Compound; Symmetry; Case; Theory; Remark; Isotropic ⁷³Ge hyperfine constant [MHz]; ⁷³Ge dipolar hyperfine constant T (A∥ = a_iso + 2T) [MHz]
diamond-cubic germanium; Fd-3m; (V_Ge + Ga_Ge) complex, at the measured lattice, charge -2, spin 1/2, about Cs symmetry, nucleus: Ge with 4 Ge at 2.45 to 2.51 Å, 4.47 Å from the atom with the most spin, mean of 2 alike; r²SCAN on HSE06 geometries; "probably depends on the cell's size; sensitive to the k-mesh; the isotropic part lacks core polarization"; -5.35; -0.83